[DFT-HSE06] 4H-SiC [P63mc], Be on Si's site next to interstitial O, 4H polytype, charge -1, spin 1/2, on the quasi-cubic site of Si, about Cs symmetry, nucleus: Si with 4 C at 1.81 to 1.88 Å, 1.81 Å from the atom with the most spin, mean of 2 alike (remark: the isotropic part lacks core polarization): ²⁹Si principal hyperfine coupling constant (smallest in magnitude) = 34.1 MHz, median-magnitude eigenvalue of A(²⁹Si) = 34.8 MHz, silicon-29 hyperfine interaction along the principal axis of strongest coupling = 37.7 MHz
[DFT-HSE06] diamond cubic silicon [Fd-3m, no. 227], Cl interstitial, charge 0, spin 1/2, about C2 symmetry, nucleus: Si with 1 Cl at 2.17 Å and 3 Si at 2.31 to 2.37 Å, with the most spin, mean of 2 alike (remark: the cell is far too small for this state; sensitive to the k-mesh; the isotropic part lacks core polarization): ²⁹Si principal hyperfine coupling constant (smallest in magnitude) = -63.0 MHz, median-magnitude eigenvalue of A(²⁹Si) = -63.2 MHz, silicon-29 hyperfine interaction along the principal axis of strongest coupling = -83.5 MHz
[DFT-HSE06] α-quartz SiO2 [P3221], S on O's site next to a vacancy of Si, charge +1, spin 1/2, about C1 symmetry, nucleus: Si with 4 O at 1.59 to 1.66 Å, 2.91 Å from the atom with the most spin (remark: this charge is never the stable one; the isotropic part lacks core polarization): ²⁹Si principal hyperfine coupling constant (smallest in magnitude) = -7.02 MHz, median-magnitude eigenvalue of A(²⁹Si) = -7.17 MHz, silicon-29 hyperfine interaction along the principal axis of strongest coupling = -9.76 MHz
[DFT-HSE06] beta-Si3N4 [P63/m], Bi on Si's site, charge 0, spin 1/2, about Cs symmetry, nucleus: Si with 4 N at 1.69 to 1.76 Å, 3.97 Å from the atom with the most spin (remark: this charge is never the stable one; the isotropic part lacks core polarization): ²⁹Si principal hyperfine coupling constant (smallest in magnitude) = 3.43 MHz, median-magnitude eigenvalue of A(²⁹Si) = 5.81 MHz, silicon-29 hyperfine interaction along the principal axis of strongest coupling = 6.32 MHz